According to DFT (r2SCAN), Ag10Si3S11 (space group #2) has a calculated E_g^dir of 1.68 eV.
At the DFT (r2SCAN) level, the 99Ru Mössbauer spectrum of Ru4LaP3 (space group #123) shows an isomer shift at Ru nuclei with respect to a metallic Ru absorber of -0.46 mm/s, an eQV_zz(Ru) of 0.23 mm/s, an electric field gradient (EFG) V_zz at ruthenium nuclei of 3.01 ×10²¹ V/m² and a η_Q(Ru) of 0.25.